DFT results

Q: What does r²SCAN molecular dynamics give for one impact of a neutral 50 eV Ar atom on Si(100)-(2×1), with one H on each dimer atom (incident at 55° from the normal, on a line that passes 1.07 Å from H 1.4 Å above the top and 1.85 Å from Si at the top, slab at 0 K, depths below the host's highest atom, negative above it) (remark: one trajectory, not a mean)?
A: The slab KE at t = 184.9 fs is 14.90 eV, the slab KE at t = 225.1 fs is 10.71 eV and the slab KE at t = 346.2 fs is 9.32 eV.